1. Ga₂InO₆Sc [#146]: DFT (LDA) enthalpy of mixing ΔH_mix from the R3 end members ScIn₃O₆ and ScGa₃O₆ 8.430 meV atom⁻¹